Simulation summary

At the r2SCAN+rVV10 level, a-Si15C85 (mass density 2.106 g cm⁻³) (remark: a learned potential made the glass) shows a Young's modulus of 183.631 GPa, a mean coordination of 3.208, a mean bond length of 1.608 Å, a formation energy of 0.574 eV/atom and a pressure of -3.664 GPa.